r²SCAN run on AlAuNi₂ (P4/mmm) finished: rigidity modulus = 47 GPa, Young modulus = 129 GPa
r²SCAN+rVV10 run on NbRhP (Pnma) finished: rigidity modulus = 94 GPa, Young modulus = 250 GPa
r²SCAN+rVV10 run on GeTbZn (P6₃/mmc) finished: rigidity modulus = 65 GPa, Young modulus = 157 GPa
r²SCAN run on Ca₂Hg₇ (P3̄m1) finished: rigidity modulus = 6 GPa, Young modulus = 17 GPa
GGA-PBEsol run on InPd (Pm3̄m) finished: rigidity modulus = 35 GPa, Young modulus = 96 GPa
r²SCAN run on As₂CoNi (P3̄m1) finished: rigidity modulus = 65 GPa, Young modulus = 171 GPa
r²SCAN run on Ir₂Ni₃ (C2/m) finished: rigidity modulus = 128 GPa, Young modulus = 334 GPa
r²SCAN run on Mg5Au4Zn4 (I4/m) finished: rigidity modulus = 22 GPa, Young modulus = 62 GPa
r²SCAN+rVV10 run on HgPt₂Se₃ (P3̄m1) finished: rigidity modulus = 27 GPa, Young modulus = 72 GPa
r²SCAN+rVV10 run on Sc3AsTe3 (P21/m) finished: rigidity modulus = 33 GPa, Young modulus = 81 GPa
r²SCAN+rVV10 run on As₄La₅Te (Immm) finished: rigidity modulus = 42 GPa, Young modulus = 104 GPa
r²SCAN run on O₅₆Si₈TaV₁₅ (R3) finished: rigidity modulus = 50 GPa, Young modulus = 120 GPa
r²SCAN run on Nd₂Si₄Th (Immm) finished: rigidity modulus = 57 GPa, Young modulus = 143 GPa
r²SCAN run on AsCu₄KS₄ (P2₁) finished: rigidity modulus = 21 GPa, Young modulus = 54 GPa
r²SCAN+rVV10 run on Na24Er7BiBr48 (P-1) finished: rigidity modulus = 10 GPa, Young modulus = 27 GPa
r²SCAN run on Ir₃LiTi₂ (P4/mmm) finished: rigidity modulus = 79 GPa, Young modulus = 209 GPa
r²SCAN run on Ge₂K₂O₇Si₂ (P3̄m1) finished: rigidity modulus = 39 GPa, Young modulus = 98 GPa
r²SCAN+rVV10 run on CaGeSe₂ (R3̄m) finished: rigidity modulus = 38 GPa, Young modulus = 94 GPa
r²SCAN+rVV10 run on CaCd₂Sb₂ (P3̄m1) finished: rigidity modulus = 23 GPa, Young modulus = 60 GPa
r²SCAN run on Ag₃NaO₂ (Ibam) finished: rigidity modulus = 16 GPa, Young modulus = 44 GPa
GGA-PBEsol run on Pd13Al2 (C2/m) finished: rigidity modulus = 53 GPa, Young modulus = 146 GPa
r²SCAN run on Hf₂InNb (Cmcm) finished: rigidity modulus = 51 GPa, Young modulus = 134 GPa
r²SCAN run on Ca₇LiO₄₈Pt₂₄ (Cmmm) finished: rigidity modulus = 74 GPa, Young modulus = 198 GPa
r²SCAN run on NbW7 (P4/mmm) finished: rigidity modulus = 145 GPa, Young modulus = 374 GPa
r²SCAN+rVV10 run on LiNi2Cu3 (R-3m) finished: rigidity modulus = 63 GPa, Young modulus = 166 GPa
GGA-PBEsol run on CuSn2As3 (Cc) finished: rigidity modulus = 28 GPa, Young modulus = 73 GPa
r²SCAN run on N₄Nd₄Sm (C2/m) finished: rigidity modulus = 72 GPa, Young modulus = 176 GPa
r²SCAN+rVV10 run on zinc-blende cadmium sulfide finished: rigidity modulus = 16 GPa, Young modulus = 44 GPa [experiment: CdS (hexagonal, P63mc): shear modulus 15 GPa (293 K, polycrystal average from single-crystal data), Young's modulus 42 GPa (293 K, polycrystal average from single-crystal data)]
r²SCAN+rVV10 run on O₇Sc₅ (C2/m) finished: rigidity modulus = 98 GPa, Young modulus = 251 GPa
r²SCAN+rVV10 run on Cu₈Si (I4/mmm) finished: rigidity modulus = 56 GPa, Young modulus = 151 GPa
r²SCAN run on KMgBi (P4/nmm) finished: rigidity modulus = 14 GPa, Young modulus = 36 GPa
r²SCAN+U run on copper tetraborate (Cmcm) finished: rigidity modulus = 144 GPa, Young modulus = 356 GPa